Relaxed structures from a DFT study of S at the Σ9 (114)[1-10] symmetric tilt grain boundary in bcc W

They can include metastable forms and reference structures, such as a clean host or a free molecule. Learned potentials proposed many of the starting structures, and made any amorphous part.

A periodic cell (SW136), relaxed in r2SCAN with the first 16 atoms held:
137
Lattice="8.9633 0 0 0 9.507 0 0 0 26.0919" pbc="T T T"
W 3.361 2.418 0.053
W 7.843 2.418 0.053
W 1.12 7.172 0.053
W 5.602 7.172 0.053
W 1.12 4.507 0.353
W 5.602 4.507 0.353
W 3.361 9.26 0.353
W 7.843 9.26 0.353
W 1.12 1.887 1.449
W 5.602 1.887 1.449
W 3.361 6.64 1.449
W 7.843 6.64 1.449
W 1.12 1.801 24.786
W 5.602 1.801 24.786
W 3.361 6.554 24.786
W 7.843 6.554 24.786
W 3.36 4.038 2.109
W 7.842 4.041 2.107
W 1.12 8.793 2.113
W 5.601 8.793 2.111
W 3.359 1.343 2.854
W 7.842 1.343 2.856
W 1.12 6.096 2.852
W 5.599 6.096 2.852
W 1.118 3.474 3.595
W 5.6 3.474 3.593
W 3.359 8.228 3.594
W 7.841 8.228 3.594
W 1.117 0.812 4.352
W 5.6 0.812 4.352
W 3.358 5.565 4.352
W 7.841 5.566 4.354
W 3.357 2.933 5.075
W 7.841 2.935 5.075
W 1.119 7.688 5.082
W 5.599 7.688 5.078
W 3.358 0.295 5.828
W 7.841 0.294 5.826
W 1.117 5.048 5.825
W 5.6 5.046 5.824
W 1.114 2.407 6.581
W 5.6 2.406 6.575
W 3.357 7.158 6.571
W 7.843 7.161 6.575
W 3.353 4.512 7.319
W 7.843 4.515 7.324
W 1.117 9.274 7.318
W 5.6 9.268 7.314
W 7.842 1.886 8.048
W 3.355 1.883 8.052
W 1.116 6.634 8.064
W 5.603 6.63 8.051
W 1.119 4.002 8.801
W 5.594 4 8.792
W 3.36 8.737 8.789
W 7.836 8.748 8.79
W 3.362 6.07 9.535
W 7.844 6.074 9.544
W 1.113 1.343 9.576
W 5.588 1.35 9.552
W 3.351 3.477 10.325
W 7.833 3.483 10.326
W 1.107 8.212 10.299
W 5.617 8.217 10.297
W 3.394 0.777 10.942
W 7.78 0.804 10.982
W 1.132 5.533 11.042
W 5.599 5.513 10.998
W 1.119 2.973 11.732
W 5.566 2.964 11.726
W 3.433 7.608 11.681
W 7.836 7.643 11.705
W 0.299 0.225 13.11
W 3.381 2.317 13.125
W 7.815 2.463 13.11
W 5.635 7.073 13.091
W 1.156 7.158 13.094
S 2.62 9.423 13.108
W 5.971 0.217 13.177
W 3.375 4.996 13.367
W 7.881 5.101 13.458
W 1.124 2.916 14.52
W 5.58 2.915 14.517
W 3.437 7.605 14.539
W 7.845 7.631 14.525
W 7.799 0.778 15.248
W 1.144 5.493 15.16
W 5.603 5.483 15.204
W 3.404 0.747 15.283
W 3.362 3.422 15.94
W 7.846 3.435 15.936
W 1.123 8.179 15.935
W 5.624 8.182 15.937
W 1.121 1.293 16.675
W 5.603 1.3 16.69
W 3.373 6.029 16.683
W 7.852 6.035 16.683
W 1.128 3.951 17.439
W 5.604 3.95 17.442
W 3.369 8.689 17.451
W 7.846 8.694 17.452
W 3.365 1.827 18.184
W 7.851 1.833 18.189
W 1.126 6.577 18.155
W 5.609 6.573 18.169
W 3.361 4.461 18.919
W 7.85 4.465 18.913
W 1.125 9.217 18.915
W 5.608 9.212 18.918
W 1.12 2.349 19.663
W 5.607 2.349 19.666
W 3.364 7.1 19.665
W 7.848 7.103 19.665
W 3.364 0.237 20.414
W 7.846 0.236 20.416
W 1.122 4.991 20.409
W 5.606 4.989 20.409
W 3.363 2.868 21.149
W 1.124 7.618 21.142
W 5.604 7.619 21.145
W 7.845 2.869 21.151
W 1.122 0.743 21.882
W 5.605 0.743 21.882
W 3.364 5.497 21.882
W 7.846 5.497 21.881
W 1.122 3.405 22.648
W 3.363 8.158 22.647
W 7.845 8.158 22.647
W 5.603 3.405 22.65
W 3.361 1.266 23.412
W 7.844 1.266 23.41
W 1.122 6.022 23.406
W 5.602 6.022 23.407
W 3.362 3.979 24.081
W 7.845 3.981 24.083
W 1.122 8.73 24.078
W 5.605 8.73 24.079

A periodic cell (SW135), relaxed in r2SCAN with the first 16 atoms held:
136
Lattice="8.9633 0 0 0 9.507 0 0 0 26.0919" pbc="T T T"
W 3.361 2.418 0.053
W 7.843 2.418 0.053
W 1.12 7.172 0.053
W 5.602 7.172 0.053
W 1.12 4.507 0.353
W 5.602 4.507 0.353
W 3.361 9.26 0.353
W 7.843 9.26 0.353
W 1.12 1.887 1.449
W 5.602 1.887 1.449
W 3.361 6.64 1.449
W 7.843 6.64 1.449
W 1.12 1.801 24.786
W 5.602 1.801 24.786
W 3.361 6.554 24.786
W 7.843 6.554 24.786
W 3.36 4.039 2.127
W 7.842 4.04 2.126
W 1.12 8.792 2.129
W 5.601 8.792 2.128
W 3.36 1.348 2.873
W 7.841 1.347 2.872
W 1.121 6.101 2.871
W 5.599 6.101 2.87
W 1.119 3.477 3.617
W 5.601 3.477 3.616
W 3.36 8.233 3.618
W 7.841 8.231 3.615
W 1.119 0.818 4.38
W 5.6 0.817 4.379
W 3.36 5.572 4.379
W 7.841 5.571 4.378
W 3.36 2.939 5.117
W 7.841 2.938 5.109
W 1.119 7.696 5.113
W 5.599 7.696 5.113
W 3.36 0.301 5.867
W 7.841 0.302 5.864
W 1.118 5.055 5.861
W 5.601 5.055 5.861
W 1.12 2.412 6.618
W 5.6 2.412 6.619
W 3.36 7.169 6.615
W 7.842 7.168 6.614
W 3.359 4.523 7.364
W 7.841 4.52 7.362
W 1.122 9.281 7.372
W 5.596 9.281 7.372
W 3.36 1.882 8.123
W 7.84 1.892 8.11
W 1.118 6.647 8.103
W 5.601 6.647 8.102
W 1.12 4.008 8.84
W 5.599 4.008 8.841
W 7.841 8.764 8.836
W 3.361 8.773 8.864
W 1.136 1.346 9.632
W 5.582 1.347 9.634
W 3.359 6.113 9.604
W 7.841 6.098 9.604
W 3.36 3.502 10.323
W 7.841 3.482 10.374
W 5.59 8.25 10.374
W 1.128 8.25 10.374
W 7.841 0.766 11.046
W 1.131 5.512 11.047
W 5.589 5.512 11.044
W 3.358 0.863 11.267
W 7.841 7.687 11.735
W 1.143 2.923 11.763
W 5.573 2.925 11.761
W 3.36 7.71 11.764
W 7.84 2.353 13.099
S 3.358 2.459 13.107
W 1.131 7.055 13.106
W 5.589 7.054 13.105
W 3.357 4.95 13.166
W 1.039 0.211 13.289
W 5.682 0.206 13.287
W 7.843 5.041 13.4
W 1.138 2.861 14.473
W 5.584 2.861 14.472
W 3.361 7.645 14.484
W 7.842 7.64 14.479
W 3.361 0.786 14.931
W 7.842 0.726 15.156
W 1.133 5.462 15.153
W 5.588 5.462 15.154
W 3.361 3.435 15.91
W 7.842 3.417 15.876
W 1.132 8.182 15.879
W 5.59 8.182 15.879
W 1.135 1.283 16.603
W 5.587 1.282 16.602
W 3.361 6.044 16.637
W 7.842 6.036 16.626
W 1.122 3.942 17.393
W 5.6 3.94 17.393
W 3.36 8.706 17.376
W 7.842 8.693 17.394
W 3.361 1.81 18.102
W 7.843 1.82 18.114
W 1.12 6.573 18.121
W 5.601 6.574 18.122
W 3.36 4.453 18.868
W 7.842 4.454 18.867
W 1.122 9.213 18.863
W 5.598 9.214 18.863
W 1.119 2.341 19.621
W 5.601 2.341 19.62
W 3.36 7.098 19.625
W 7.841 7.097 19.624
W 3.36 0.231 20.37
W 7.842 0.232 20.372
W 1.118 4.985 20.374
W 5.602 4.985 20.374
W 3.36 2.861 21.106
W 7.842 2.86 21.112
W 1.119 7.617 21.108
W 5.601 7.617 21.108
W 1.121 0.74 21.853
W 5.601 0.739 21.854
W 3.361 5.494 21.853
W 7.842 5.493 21.853
W 1.118 3.4 22.621
W 5.602 3.4 22.622
W 3.36 8.154 22.621
W 7.843 8.153 22.621
W 3.36 1.267 23.387
W 7.842 1.266 23.39
W 1.121 6.02 23.39
W 5.6 6.02 23.39
W 3.361 3.973 24.061
W 7.844 3.975 24.061
W 1.121 8.727 24.06
W 5.602 8.727 24.06

A periodic cell (SW136), relaxed in r2SCAN with the first 16 atoms held:
137
Lattice="8.9633 0 0 0 9.507 0 0 0 26.0919" pbc="T T T"
W 3.361 2.418 0.053
W 7.843 2.418 0.053
W 1.12 7.172 0.053
W 5.602 7.172 0.053
W 1.12 4.507 0.353
W 5.602 4.507 0.353
W 3.361 9.26 0.353
W 7.843 9.26 0.353
W 1.12 1.887 1.449
W 5.602 1.887 1.449
W 3.361 6.64 1.449
W 7.843 6.64 1.449
W 1.12 1.801 24.786
W 5.602 1.801 24.786
W 3.361 6.554 24.786
W 7.843 6.554 24.786
W 3.361 4.05 2.109
W 7.842 4.051 2.108
W 1.12 8.806 2.104
W 5.601 8.806 2.106
W 3.36 1.364 2.859
W 7.842 1.364 2.858
W 1.119 6.113 2.856
W 5.601 6.114 2.86
W 1.119 3.499 3.596
W 5.601 3.498 3.596
W 3.36 8.255 3.586
W 7.841 8.255 3.586
W 1.119 0.846 4.355
W 5.6 0.846 4.356
W 3.361 5.594 4.353
W 7.841 5.594 4.354
W 3.362 2.974 5.081
W 7.84 2.973 5.081
W 1.119 7.727 5.064
W 5.601 7.725 5.075
W 3.363 0.343 5.827
W 7.84 0.343 5.827
W 1.119 5.087 5.829
W 5.601 5.087 5.834
W 1.119 2.454 6.578
W 5.601 2.457 6.587
W 3.364 7.211 6.561
W 7.838 7.212 6.562
W 3.361 4.563 7.324
W 7.84 4.564 7.324
W 1.119 9.327 7.308
W 5.6 9.32 7.32
W 1.119 6.72 8.007
W 3.365 1.95 8.066
W 7.835 1.95 8.067
W 5.6 6.687 8.051
W 1.118 4.058 8.81
W 5.6 4.052 8.828
W 3.369 8.813 8.779
W 7.834 8.813 8.779
W 1.119 1.413 9.513
W 3.394 6.179 9.528
W 7.806 6.179 9.528
W 5.601 1.399 9.567
W 1.119 8.333 10.302
W 5.6 8.285 10.332
W 3.341 3.572 10.37
W 7.858 3.572 10.374
W 1.117 5.758 10.799
W 3.411 0.792 10.975
W 7.789 0.793 10.976
W 5.6 5.575 11.028
W 3.359 7.729 11.727
W 7.842 7.731 11.729
W 5.6 2.97 11.755
S 1.12 1.736 11.862
W 1.12 4.014 12.487
W 3.357 2.328 13.081
W 7.848 2.328 13.082
W 1.119 6.981 13.085
W 5.601 7.116 13.098
W 5.603 0.245 13.454
W 3.479 4.951 13.507
W 7.722 4.952 13.501
W 1.121 0.079 13.596
W 5.603 2.812 14.517
W 3.364 7.566 14.504
W 7.841 7.566 14.504
W 1.122 2.734 14.636
W 3.368 0.66 15.183
W 7.838 0.66 15.185
W 1.122 5.399 15.207
W 5.603 5.441 15.202
W 1.121 8.072 15.948
W 5.602 8.119 15.934
W 3.377 3.35 15.954
W 7.83 3.35 15.955
W 1.122 1.195 16.72
W 5.603 1.224 16.681
W 3.366 5.977 16.676
W 7.84 5.977 16.675
W 1.121 3.876 17.445
W 5.603 3.884 17.44
W 3.363 8.631 17.437
W 7.841 8.631 17.437
W 3.366 1.758 18.171
W 7.839 1.758 18.171
W 1.121 6.511 18.173
W 5.603 6.522 18.171
W 3.361 4.407 18.914
W 7.843 4.407 18.915
W 1.121 9.154 18.919
W 5.602 9.161 18.914
W 1.12 2.298 19.671
W 5.602 2.301 19.668
W 3.361 7.051 19.666
W 7.843 7.051 19.666
W 3.362 0.191 20.41
W 7.842 0.191 20.41
W 1.121 4.946 20.411
W 5.602 4.948 20.41
W 3.361 2.829 21.146
W 7.843 2.829 21.146
W 5.602 7.583 21.148
W 1.12 7.579 21.15
W 1.121 0.711 21.884
W 5.602 0.714 21.882
W 3.361 5.466 21.881
W 7.843 5.466 21.882
W 1.121 3.38 22.646
W 5.602 3.382 22.645
W 3.362 8.133 22.646
W 7.842 8.133 22.645
W 3.361 1.249 23.409
W 7.843 1.248 23.409
W 1.12 6.001 23.408
W 5.602 6.002 23.409
W 3.362 3.967 24.078
W 7.843 3.967 24.079
W 1.121 8.721 24.08
W 5.602 8.722 24.08

A periodic cell (SW136), relaxed in r2SCAN with the first 16 atoms held:
137
Lattice="8.9633 0 0 0 9.507 0 0 0 26.0919" pbc="T T T"
W 3.361 2.418 0.053
W 7.843 2.418 0.053
W 1.12 7.172 0.053
W 5.602 7.172 0.053
W 1.12 4.507 0.353
W 5.602 4.507 0.353
W 3.361 9.26 0.353
W 7.843 9.26 0.353
W 1.12 1.887 1.449
W 5.602 1.887 1.449
W 3.361 6.64 1.449
W 7.843 6.64 1.449
W 1.12 1.801 24.786
W 5.602 1.801 24.786
W 3.361 6.554 24.786
W 7.843 6.554 24.786
W 3.37 4.037 2.104
W 7.849 4.038 2.105
W 1.128 8.791 2.106
W 5.61 8.793 2.106
W 3.369 1.339 2.849
W 1.128 6.09 2.845
W 5.612 6.093 2.848
W 7.852 1.339 2.85
W 1.133 3.468 3.586
W 5.617 3.472 3.588
W 3.375 8.223 3.586
W 7.856 8.225 3.588
W 1.14 0.806 4.345
W 5.62 0.809 4.346
W 3.378 5.557 4.345
W 7.86 5.559 4.347
W 3.382 2.927 5.068
W 7.866 2.929 5.069
W 1.141 7.68 5.065
W 5.623 7.681 5.068
W 3.387 0.288 5.813
W 7.867 0.289 5.818
W 1.145 5.035 5.812
W 5.627 5.038 5.818
W 1.151 2.398 6.564
W 5.631 2.4 6.566
W 3.39 7.145 6.555
W 7.866 7.15 6.563
W 3.391 4.498 7.311
W 7.871 4.502 7.32
W 1.152 9.255 7.296
W 5.639 9.262 7.302
W 3.404 1.876 8.035
W 7.886 1.877 8.043
W 1.144 6.593 8.014
W 5.639 6.619 8.046
W 1.152 3.982 8.797
W 5.639 3.997 8.794
W 3.415 8.728 8.751
W 7.87 8.746 8.785
W 1.151 1.348 9.518
W 5.691 1.346 9.533
W 3.39 6.051 9.523
W 7.872 6.07 9.552
W 1.129 8.125 10.186
W 3.393 3.472 10.328
W 7.874 3.469 10.342
W 5.644 8.207 10.3
W 3.536 0.803 10.9
W 7.879 0.771 10.998
W 1.14 5.493 11.038
W 5.647 5.514 11.006
W 1.135 2.913 11.728
W 5.618 2.937 11.725
W 3.465 7.524 11.674
W 7.823 7.68 11.725
S 1.86 9.272 12.029
W 3.363 2.327 13.121
W 7.817 2.367 13.113
W 5.611 7.106 13.113
W 1.125 7.174 13.098
W 5.563 0.254 13.455
W 3.329 4.981 13.477
W 7.845 5.029 13.46
W 0.888 0.355 13.93
W 1.079 2.945 14.543
W 5.557 2.901 14.507
W 7.804 7.648 14.532
W 3.348 7.665 14.531
W 3.332 0.763 15.248
W 1.089 5.523 15.163
W 5.562 5.496 15.195
W 7.714 0.779 15.276
W 3.318 3.45 15.944
W 7.797 3.457 15.947
W 5.559 8.184 15.947
W 1.078 8.179 16.001
W 5.543 1.315 16.709
W 3.325 6.063 16.68
W 7.808 6.062 16.687
W 1.072 1.33 16.756
W 5.562 3.965 17.444
W 1.085 3.966 17.456
W 3.325 8.713 17.465
W 7.794 8.708 17.473
W 3.325 1.842 18.189
W 7.799 1.843 18.192
W 1.089 6.581 18.179
W 5.568 6.587 18.173
W 3.329 4.475 18.921
W 7.811 4.475 18.921
W 1.087 9.229 18.938
W 5.565 9.224 18.932
W 1.089 2.368 19.692
W 5.57 2.363 19.681
W 3.332 7.11 19.679
W 7.813 7.11 19.681
W 3.334 0.248 20.424
W 7.816 0.247 20.426
W 1.094 5.002 20.422
W 5.576 5 20.418
W 3.34 2.878 21.156
W 7.818 2.878 21.156
W 1.099 7.627 21.157
W 5.579 7.628 21.153
W 1.101 0.752 21.892
W 5.583 0.752 21.89
W 3.343 5.505 21.887
W 7.823 5.504 21.887
W 1.106 3.414 22.66
W 5.587 3.412 22.657
W 3.346 8.165 22.657
W 7.828 8.165 22.657
W 3.351 1.272 23.413
W 7.832 1.273 23.413
W 1.11 6.026 23.413
W 5.592 6.026 23.411
W 3.353 3.982 24.087
W 7.833 3.982 24.087
W 1.112 8.735 24.085
W 5.593 8.735 24.085

A periodic cell (SW136), relaxed in r2SCAN with the first 16 atoms held:
137
Lattice="8.9633 0 0 0 9.507 0 0 0 26.0919" pbc="T T T"
W 3.361 2.418 0.053
W 7.843 2.418 0.053
W 1.12 7.172 0.053
W 5.602 7.172 0.053
W 1.12 4.507 0.353
W 5.602 4.507 0.353
W 3.361 9.26 0.353
W 7.843 9.26 0.353
W 1.12 1.887 1.449
W 5.602 1.887 1.449
W 3.361 6.64 1.449
W 7.843 6.64 1.449
W 1.12 1.801 24.786
W 5.602 1.801 24.786
W 3.361 6.554 24.786
W 7.843 6.554 24.786
W 3.367 4.047 2.107
W 7.846 4.047 2.108
W 1.125 8.801 2.107
W 5.606 8.802 2.106
W 3.365 1.356 2.855
W 7.849 1.357 2.855
W 1.126 6.109 2.851
W 5.608 6.11 2.853
W 1.129 3.494 3.587
W 5.61 3.493 3.586
W 3.369 8.245 3.589
W 7.851 8.245 3.589
W 1.131 0.834 4.346
W 5.613 0.834 4.349
W 3.372 5.587 4.352
W 7.853 5.587 4.352
W 3.373 2.962 5.074
W 7.857 2.962 5.075
W 1.133 7.714 5.073
W 5.615 7.714 5.074
W 3.377 0.325 5.822
W 7.859 0.325 5.822
W 1.136 5.08 5.819
W 5.617 5.076 5.823
W 5.621 2.443 6.565
W 1.139 2.451 6.559
W 3.378 7.19 6.569
W 7.861 7.19 6.569
W 3.38 4.552 7.323
W 7.862 4.553 7.323
W 1.14 9.309 7.304
W 5.623 9.3 7.307
W 3.39 1.925 8.049
W 7.861 1.925 8.049
W 1.14 6.666 8.048
W 5.623 6.673 8.053
W 1.142 4.047 8.794
W 5.626 4.049 8.794
W 3.394 8.791 8.778
W 7.863 8.794 8.78
W 1.151 1.416 9.501
W 5.639 1.395 9.53
W 3.384 6.136 9.56
W 7.866 6.139 9.563
W 1.15 8.241 10.24
W 3.388 3.539 10.32
W 7.873 3.534 10.321
W 5.63 8.27 10.316
W 3.447 0.832 10.964
W 7.849 0.823 10.974
W 5.631 5.555 10.993
W 1.138 5.615 11.051
W 5.634 2.972 11.718
W 1.142 3.052 11.724
W 3.402 7.71 11.715
W 7.855 7.733 11.722
W 1.253 0.405 12.316
W 7.822 2.344 13.093
W 3.402 2.384 13.09
W 5.622 7.099 13.082
W 1.118 7.215 13.101
W 5.596 0.243 13.388
W 3.33 5.005 13.424
W 7.86 4.978 13.379
S 0.896 0.138 14.494
W 1.101 2.817 14.507
W 5.587 2.877 14.498
W 3.393 7.579 14.502
W 7.797 7.588 14.528
W 1.103 5.422 15.125
W 3.326 0.69 15.184
W 5.588 5.463 15.181
W 7.722 0.721 15.267
W 3.338 3.386 15.92
W 7.821 3.394 15.932
W 5.575 8.128 15.944
W 1.112 8.02 16.063
W 5.54 1.256 16.673
W 3.343 5.989 16.674
W 7.825 5.994 16.674
W 1.093 1.272 16.768
W 1.099 3.902 17.432
W 5.578 3.914 17.428
W 3.351 8.655 17.456
W 7.798 8.656 17.481
W 3.34 1.789 18.178
W 7.811 1.793 18.186
W 1.103 6.494 18.209
W 5.58 6.534 18.169
W 3.345 4.421 18.914
W 7.819 4.422 18.916
W 1.099 9.167 18.934
W 5.577 9.182 18.923
W 1.099 2.317 19.675
W 5.58 2.317 19.667
W 3.347 7.063 19.675
W 7.82 7.062 19.677
W 3.344 0.207 20.418
W 7.824 0.209 20.422
W 1.103 4.953 20.42
W 5.585 4.959 20.411
W 3.346 2.841 21.15
W 7.828 2.841 21.15
W 1.106 7.588 21.159
W 5.587 7.593 21.151
W 1.107 0.721 21.885
W 5.589 0.724 21.884
W 3.35 5.473 21.885
W 7.831 5.472 21.886
W 5.591 3.388 22.647
W 1.111 3.386 22.651
W 3.352 8.14 22.651
W 7.832 8.14 22.651
W 3.355 1.254 23.413
W 7.835 1.255 23.413
W 1.114 6.004 23.412
W 5.595 6.006 23.413
W 3.358 3.971 24.084
W 7.837 3.971 24.084
W 1.115 8.724 24.082
W 5.597 8.725 24.08

A periodic cell (SW135), relaxed in r2SCAN with the first 16 atoms held:
136
Lattice="8.9633 0 0 0 9.507 0 0 0 26.0919" pbc="T T T"
W 3.361 2.418 0.053
W 7.843 2.418 0.053
W 1.12 7.172 0.053
W 5.602 7.172 0.053
W 1.12 4.507 0.353
W 5.602 4.507 0.353
W 3.361 9.26 0.353
W 7.843 9.26 0.353
W 1.12 1.887 1.449
W 5.602 1.887 1.449
W 3.361 6.64 1.449
W 7.843 6.64 1.449
W 1.12 1.801 24.786
W 5.602 1.801 24.786
W 3.361 6.554 24.786
W 7.843 6.554 24.786
W 3.36 4.043 2.122
W 7.84 4.042 2.122
W 1.118 8.798 2.121
W 5.599 8.797 2.12
W 3.358 1.355 2.867
W 7.84 1.353 2.868
W 1.118 6.106 2.864
W 5.6 6.107 2.863
W 1.115 3.487 3.606
W 5.599 3.488 3.605
W 3.358 8.24 3.609
W 7.84 8.241 3.605
W 1.115 0.83 4.367
W 5.598 0.83 4.365
W 3.357 5.583 4.367
W 7.838 5.582 4.369
W 3.356 2.954 5.105
W 7.837 2.954 5.099
W 1.116 7.708 5.098
W 5.597 7.711 5.099
W 3.355 0.32 5.845
W 1.118 5.072 5.841
W 5.596 5.075 5.841
W 7.836 0.318 5.851
W 1.113 2.434 6.59
W 5.589 2.435 6.592
W 3.357 7.195 6.61
W 7.84 7.185 6.594
W 7.837 4.538 7.343
W 3.353 4.551 7.341
W 1.123 9.299 7.343
W 5.591 9.303 7.348
W 3.367 1.914 8.098
W 7.817 1.911 8.087
W 1.111 6.663 8.082
W 5.598 6.661 8.078
W 1.119 4.032 8.811
W 5.594 4.033 8.818
W 3.375 8.795 8.828
W 7.834 8.785 8.822
W 1.129 1.384 9.549
W 5.568 1.375 9.601
W 3.356 6.125 9.603
W 7.836 6.126 9.581
W 3.36 3.524 10.347
W 7.833 3.515 10.343
W 1.073 8.236 10.329
W 5.595 8.255 10.321
W 7.79 0.798 11.012
W 1.112 5.539 11.027
W 5.585 5.566 11.016
S 2.434 0.559 11.493
W 1.077 2.981 11.713
W 5.616 2.998 11.721
W 7.832 7.706 11.748
W 3.336 7.766 11.736
W 3.371 2.216 12.999
W 7.848 2.341 13.097
W 1.116 7.046 13.113
W 5.577 7.117 13.087
W 3.375 4.913 13.349
W 7.852 4.992 13.447
W 1.084 0.188 13.535
W 5.72 0.243 13.484
W 1.147 2.836 14.48
W 5.586 2.835 14.47
W 3.37 7.598 14.489
W 7.841 7.589 14.504
W 5.599 5.444 15.139
W 3.377 0.691 15.166
W 7.84 0.703 15.179
W 1.136 5.436 15.163
W 3.371 3.377 15.884
W 7.851 3.392 15.902
W 1.129 8.134 15.92
W 5.604 8.136 15.918
W 3.369 6.003 16.647
W 1.129 1.258 16.657
W 5.608 1.259 16.657
W 7.846 6.005 16.653
W 1.129 3.909 17.407
W 5.604 3.912 17.4
W 3.367 8.668 17.413
W 7.847 8.664 17.42
W 3.367 1.791 18.136
W 7.848 1.793 18.141
W 1.127 6.54 18.141
W 5.605 6.543 18.138
W 3.367 4.429 18.884
W 7.846 4.432 18.888
W 1.125 9.185 18.892
W 5.606 9.188 18.892
W 1.123 2.323 19.644
W 5.606 2.324 19.644
W 3.365 7.073 19.644
W 7.845 7.074 19.644
W 3.364 0.213 20.39
W 7.846 0.214 20.392
W 1.123 4.966 20.389
W 5.606 4.966 20.389
W 3.365 2.847 21.124
W 7.846 2.847 21.127
W 1.123 7.599 21.128
W 5.605 7.6 21.127
W 1.123 0.727 21.867
W 5.605 0.728 21.867
W 3.364 5.481 21.865
W 7.845 5.48 21.866
W 1.122 3.391 22.633
W 5.604 3.392 22.633
W 3.363 8.145 22.634
W 7.845 8.144 22.634
W 3.362 1.259 23.398
W 7.843 1.259 23.398
W 1.122 6.011 23.398
W 5.603 6.011 23.399
W 3.363 3.97 24.068
W 7.845 3.971 24.069
W 1.122 8.724 24.069
W 5.603 8.724 24.07

A periodic cell (SW135), relaxed in r2SCAN with the first 16 atoms held:
136
Lattice="8.9633 0 0 0 9.507 0 0 0 26.0919" pbc="T T T"
W 3.361 2.418 0.053
W 7.843 2.418 0.053
W 1.12 7.172 0.053
W 5.602 7.172 0.053
W 1.12 4.507 0.353
W 5.602 4.507 0.353
W 3.361 9.26 0.353
W 7.843 9.26 0.353
W 1.12 1.887 1.449
W 5.602 1.887 1.449
W 3.361 6.64 1.449
W 7.843 6.64 1.449
W 1.12 1.801 24.786
W 5.602 1.801 24.786
W 3.361 6.554 24.786
W 7.843 6.554 24.786
W 3.36 4.04 2.115
W 7.842 4.041 2.115
W 1.12 8.793 2.118
W 5.6 8.793 2.116
W 3.359 1.346 2.859
W 7.84 1.346 2.859
W 1.118 6.099 2.86
W 5.6 6.098 2.86
W 1.116 3.478 3.602
W 5.6 3.477 3.602
W 3.358 8.23 3.6
W 7.84 8.23 3.601
W 1.117 0.817 4.359
W 5.599 0.815 4.36
W 3.358 5.569 4.361
W 7.839 5.57 4.362
W 3.358 2.939 5.088
W 7.839 2.94 5.088
W 1.116 7.69 5.091
W 5.598 7.692 5.087
W 3.357 0.301 5.834
W 7.839 0.302 5.835
W 1.117 5.053 5.838
W 5.599 5.051 5.839
W 1.115 2.416 6.59
W 5.597 2.412 6.591
W 3.357 7.163 6.587
W 7.84 7.166 6.591
W 3.35 4.521 7.335
W 7.841 4.522 7.339
W 1.116 9.282 7.325
W 5.599 9.275 7.332
W 3.357 1.891 8.066
W 7.842 1.893 8.067
W 1.112 6.642 8.086
W 5.598 6.635 8.067
W 1.114 4.011 8.821
W 5.597 4.004 8.816
W 3.359 8.752 8.795
W 7.833 8.765 8.807
W 1.106 1.349 9.571
W 5.606 1.348 9.583
W 3.353 6.075 9.568
W 7.842 6.088 9.579
W 3.342 3.479 10.333
W 7.835 3.484 10.344
W 1.095 8.221 10.291
W 5.599 8.218 10.314
W 3.384 0.778 10.962
W 7.822 0.782 11.017
W 5.592 5.522 11.011
W 1.119 5.562 11.116
W 1.101 2.977 11.743
W 5.571 2.953 11.745
W 3.408 7.663 11.698
W 7.811 7.69 11.713
W 3.346 2.296 13.12
W 7.823 2.371 13.108
W 5.608 7.065 13.099
W 1.092 7.291 13.108
S 2.328 9.414 13.112
W 5.788 0.208 13.325
W 3.334 5.008 13.296
W 7.883 5.037 13.377
W 1.109 2.898 14.514
W 5.586 2.891 14.485
W 3.411 7.637 14.527
W 7.827 7.631 14.521
W 1.136 5.497 15.081
W 7.851 0.736 15.195
W 5.598 5.473 15.184
W 3.391 0.738 15.261
W 3.356 3.416 15.922
W 7.851 3.419 15.914
W 1.112 8.174 15.95
W 5.61 8.159 15.928
W 5.625 1.282 16.647
W 1.117 1.284 16.682
W 3.364 6.02 16.657
W 7.853 6.025 16.652
W 1.125 3.945 17.423
W 5.607 3.939 17.416
W 3.371 8.689 17.441
W 7.845 8.694 17.433
W 1.125 6.57 18.135
W 3.369 1.822 18.166
W 7.852 1.824 18.166
W 5.606 6.564 18.153
W 3.361 4.456 18.901
W 7.849 4.458 18.898
W 1.125 9.212 18.91
W 5.609 9.208 18.901
W 5.606 2.342 19.647
W 7.847 7.095 19.65
W 1.123 2.346 19.653
W 3.364 7.093 19.652
W 3.365 0.233 20.404
W 7.846 0.234 20.405
W 1.124 4.984 20.398
W 5.606 4.983 20.395
W 3.367 2.863 21.136
W 7.844 2.864 21.136
W 1.123 7.612 21.132
W 5.605 7.615 21.133
W 1.123 0.741 21.875
W 5.605 0.739 21.873
W 3.365 5.494 21.872
W 7.845 5.493 21.872
W 1.122 3.403 22.639
W 5.604 3.401 22.636
W 3.364 8.155 22.639
W 7.845 8.154 22.638
W 3.363 1.266 23.406
W 7.843 1.265 23.405
W 1.122 6.02 23.399
W 5.603 6.019 23.4
W 3.362 3.977 24.075
W 7.846 3.977 24.075
W 1.123 8.728 24.073
W 5.604 8.728 24.073
